Computed values

B2GP-PLYP-D3(BJ)//ωB97X-D3(BJ) run on gaseous Si(NCO), name: (isocyanato)silicon (remark: not checked against measurements) finished: first vertical ionization energy = 7.04 eV, AIE = 6.87 eV, EA (vertical) = 1.06 eV, EA (adiabatic) = 1.22 eV, vertical detachment energy of the anion = 1.36 eV
r2SCAN run on Ga dangling bond back-bonded to three N atoms near the Si3N4/GaN(1-100) interface, 0.7 Å into the GaN from interface 1, total charge 0, reaction: Ga• + H2 → Ga-H + H (remark: one path at one site in one model; the end was held apart, and is no minimum; not checked against measurements) finished: energy difference between final and initial states, E_f − E_i = 1.09 eV
LDA + Kubo-Greenwood on PBEsol geometries run on Ni5Al3 in the amorphous state, melt-quenched, atoms at rest (remark: the same calculation in r2SCAN missed its lab check on glasses; a learned potential made the glass) finished: ρ_res = 84.4 uOhm cm
rev-vdW-DF2//r2SCAN+rVV10 run on bare Mo(110) surface, WF6 adsorbed, 1.12 nm² cell (remark: this method missed its lab check on desorption; the adsorbed molecule has a nearly broken bond) finished: adsorption energy for molecular (undissociated) adsorption, negative if favorable = -2.23 eV
r2SCAN+rVV10 run on wurtzite-type GaN with zinc substituted on 25% and hafnium on 25% of the cation sites, stress-free, one quasi-random Ga24Zn12Hf12N48 cell finished: effective number of nearest neighbors of N = 3.9, average bond distance of N to its bonded neighbors = 1.996 Å
LAK on r2SCAN geometries run on amorphous phase of In-Ga-Zn-O with 2:1:3 cation stoichiometry, Zn atom (bonded to 4 O; 3.54 Å from the defect) at an O vacancy (charge +2; the missing O was bonded to 1 In, 1 Ga and 2 Zn; nearest metals Zn at 2.1 Å, Zn at 2.1 Å, In at 2.4 Å, Ga at 2.6 Å and In at 3.0 Å) (remark: such values missed their lab check; a learned potential made the glass) finished: ⁶⁷Zn NMR quadrupolar coupling parameter C_Q = -6.3 MHz
ωB97M-V//ωB97X-D3(BJ) run on gas-phase ion-pair formation e⁻ + AlPhCl → AlCl⁻ + Ph⁺ + e⁻ (remark: not checked against measurements) finished: thermochemical threshold at 0 K = 9.81 eV
ωB97M-V//ωB97X-D3(BJ) run on gas-phase dissociation Ru(EtCp)Et(CO)⁻ (rearranged) → Ru(EtCp)(CO) + C2H5⁻ (remark: not checked against measurements) finished: fragmentation energy at 0 K = 3.86 eV
r2SCAN + transition-state theory with a kT/h prefactor run on near-interfacial nitrogen vacancy in the Al2O3/Al0.25Ga0.75N(0001) system, 6.1 Å into the Al0.25Ga0.75N from interface 2, the N face, (000-1), of Al0.25Ga0.75N against Al2O3, total charge +2, reaction: H in the N vacancy → the vacancy + H on a nearby anion (remark: one path at one site in one model; not checked against measurements) finished: log10 of the ZPE-corrected forward rate constant in s⁻¹ at 125 °C = -15.5, log10 of the ZPE-corrected forward rate constant in s⁻¹ at 400 °C = -3.7
RPBE on r2SCAN geometries run on Cu-for-Ti substitution in amorphous Ru50Ti50, mean over sites (remark: not checked against measurements; a learned potential made the glass; only 1 site gave a value; sites were chosen for an easy hop of the host's atom) finished: binding energy to a neighboring Ti vacancy (positive = attractive) = 0.06 eV, activation barrier for a jump into an adjacent vacant Ti site = 0.82 eV
r2SCAN run on amorphous phase of In-Ga-Zn-O with 3:1:2 cation stoichiometry, O atom (bonded to 3 In and 1 Ga; 3.76 Å from the defect) at an O vacancy (charge +2; the missing O was bonded to 2 In, 1 Ga and 1 Zn; nearest metals In at 2.1 Å, In at 2.3 Å, Ga at 2.4 Å, Zn at 2.9 Å and Ga at 3.3 Å) (remark: such values missed their lab check; a learned potential made the glass; includes a lasting rearrangement of the glass) finished: ¹⁷O C_Q = 3.10 MHz, electric field gradient asymmetry parameter = 0.69
r2SCAN+rVV10//rev-vdW-DF2 run on SiH overlayer on C54 TiSi2(131) (mixed Si/Ti termination, a < b < c), 1.11 nm² cell (remark: not checked against measurements) finished: average formation energy per adsorbed species at 0.9 per square nanometre, relative to SiH4 and H2 in the gas phase = -1.01 eV, average formation energy per adsorbed species at 2.7 per square nanometre, relative to SiH4 and H2 in the gas phase = -0.99 eV, average formation energy per adsorbed species at 5.4 per square nanometre, relative to SiH4 and H2 in the gas phase = -0.75 eV, average formation energy per adsorbed species at 8.1 per square nanometre, relative to SiH4 and H2 in the gas phase = -0.61 eV, average formation energy per adsorbed species at 13.6 per square nanometre, relative to SiH4 and H2 in the gas phase = -0.30 eV, average formation energy per adsorbed species at 16.3 per square nanometre, relative to SiH4 and H2 in the gas phase = -0.07 eV
rev-vdW-DF2 run on the reaction CH3CH2CH2* → CH3CHCH2* + H* on Al-terminated θ-CuAl2(001) (remark: this method missed its lab check) finished: intrinsic activation energy of the surface step, from the adsorbed reactant = 1.07 eV
scalar-relativistic PBE0 run on an isolated pair of neutral Be and Ar atoms, lowest electronic state found, relative to the separate atoms (remark: not checked against measurements) finished: interaction energy ΔE_int at 0.7 Å = 98.31 eV, interaction energy ΔE_int at 0.8 Å = 66.75 eV, interaction energy ΔE_int at 0.9 Å = 44.51 eV, interaction energy ΔE_int at 1 Å = 29.28 eV, interaction energy ΔE_int at 1.1 Å = 19.22 eV, interaction energy ΔE_int at 1.2 Å = 12.73 eV
PBEsol ΔSCF on r2SCAN+rVV10 geometries run on pristine Ru(0001), O atom (in CO; bonded to C) of the adsorbed product of the step Ru(dmbd)(CO)3 → Ru(dmbd)(CO)2* + CO* (dmbd = 2,3-dimethylbutadiene), coverage 0.99 per nm² (remark: not checked against measurements; the product may have lower forms) finished: O 1s core-level shift relative to O bonded to C in gas-phase Ru(dmbd)(CO)3, with the work function of the adsorbate-free surface added = -3.61 eV
PBE0-D3(BJ)//ωB97X-D3(BJ) run on gaseous GaCl(NMe3), name: chloro(trimethylamine)gallium (remark: not checked against measurements; more diffuse functions might bind the anion more; the ion is at best metastable; a dipole-bound anion wouldn't show in this basis) finished: EA (adiabatic) = 0.00 eV
r2SCAN on HSE06 geometries run on rutile SnO2 (P42/mnm), magnesium incorporated on the tin sublattice, charge -1, spin 1/2, about Cs symmetry, nucleus: Sn with 6 O at 2.06 to 2.07 Å, 4.82 Å from the atom with the most spin, mean of 2 alike finished: atomic spin population (Voronoi partitioning) = 0.000 electrons
HSE06-D3//r2SCAN+rVV10 run on SnH4/hydroxylated α-Al2O3(0001), bridging OH density 15.3 nm⁻², coverage 0.73 per nm², intact (remark: not checked against measurements) finished: E_slab+ads − E_slab − E_ads,free = -0.49 eV
HSE06 run on aluminum nitride (AlN), arsenic incorporated on the nitrogen sublattice (remark: a further charge may be stable; a charge may not be stable) finished: highest stable charge state = 6 e
transition-state theory on HSE06-D3(BJ)//r2SCAN+rVV10 run on OH-terminated amorphous HfO2 (6.7 OH nm⁻²), reaction Mo(C6H6)2 → Mo(C6H6)* + C6H6, 1.19 nm² cell, gas at 10 Pa (remark: r2SCAN+rVV10 missed its lab check on sticking probabilities; a lower path may exist; one patch of a glass that a learned potential made; the saddle covers only part of the step; the saddle may be that of another motion) finished: Arrhenius activation energy of the reaction from the adsorbed state at 250 °C = 1.79 eV, decadic logarithm of the rate coefficient in s⁻¹ for reaction out of the adsorbed state at 250 °C = -4.6, base-10 logarithm of the reverse rate coefficient in s⁻¹ at 250 °C = 8.3
ωB97M-V//ωB97X-D3(BJ) run on reaction CoH(CO)2(g) + e⁻ → Co(CO)2⁺(g) + H(g) + 2e⁻ (remark: not checked against measurements) finished: thermochemical threshold at 0 K = 8.90 eV
scalar-relativistic r2SCAN run on Hf–Pt pair (neutral atoms, isolated), lowest electronic state found, relative to the separate atoms (remark: not checked against measurements) finished: interaction energy ΔE_int at 1 Å = 281.3 eV
r2SCAN+rVV10 run on free-standing fluorite-type CeO2 (Fm-3m) nanosheet with (111) faces and 5 cation layers, with 1 H2O taken up on each face per 51 Å² cell (remark: not checked against measurements) finished: energy relative to the bulk cubic (fluorite, Fm-3m) phase and free H2O at 0 K = 265.0 meV per cation
PBE0-D3(BJ) run on the gas-phase reaction AlEt2Cl → AlEt2 + Cl (remark: not checked against measurements) finished: DH_298 (bond dissociation enthalpy) = 499.9 kJ/mol, ΔS_rxn at 298 K and 1 bar = 131 J/(mol K)